First-principles data

Crystal  Symmetry  Case  Functional  Remark  Surface energy per unit area [J/m^2]
SrMo5O8  P21/c  (011) surface  r2SCAN  -  1.11
Zn3Fe2SiS8  P21  (10-1) surface  r2SCAN  -  0.41
cubic SrO2(210) slab  Pa-3  -  r2SCAN  -  0.63
hexagonal Tb6CrSbTe(11-20) slab  P-6  -  r2SCAN  -  0.90
tetragonal Mo2NiB2(210) slab  P4/mbm  NSP calculation  r2SCAN  -  3.30
Co4GaGe3  R3  (11-20) surface  r2SCAN  -  1.40
monoclinic SbAs3Te6(10-1) slab  P2_1/m  -  r2SCAN+rVV10  -  0.27
tetragonal BaSn2As2(112) slab  P4_2mc  -  r2SCAN+rVV10  may be polar  0.68